r2SCAN+rVV10 predicts that polar orthorhombic (Pca21) Hf0.75Zr0.25O2 with Mg on 3.12% of the cation sites and compensating vacancies on 1.56% of the O sites (stress-free, one quasi-random Hf23Zr8MgO63 cell) has an average QTAIM atomic charge of Mg of 1.77 e, an average QTAIM atomic charge of Hf of 2.73 e, an average QTAIM atomic charge of Zr of 2.69 e and an average QTAIM atomic charge of O of -1.36 e.

r2SCAN+rVV10 gives antipolar orthorhombic (Pbca) Hf0.5Zr0.5O2 with Mg on 3.12% of the cation sites and compensating vacancies on 1.56% of the O sites (clamped to the polar phase's (001) plane at +1% biaxial strain, in its own lowest orientation, one quasi-random Zr16Hf15MgO63 cell) an average QTAIM atomic charge of Mg of 1.77 e, an average QTAIM atomic charge of Hf of 2.73 e, an average QTAIM atomic charge of Zr of 2.69 e and an average QTAIM atomic charge of O of -1.36 e.

r2SCAN+rVV10 gives non-polar orthorhombic (Pbcn) Hf0.5Zr0.5O2 with Mg on 3.12% of the cation sites and W on 3.12% of the cation sites (stress-free, one quasi-random Hf15Zr15MgWO64 cell) an average QTAIM atomic charge of Mg of 1.77 e, an average QTAIM atomic charge of Hf of 2.73 e, an average QTAIM atomic charge of Zr of 2.70 e, an average QTAIM atomic charge of W of 3.18 e and an average QTAIM atomic charge of O of -1.35 e.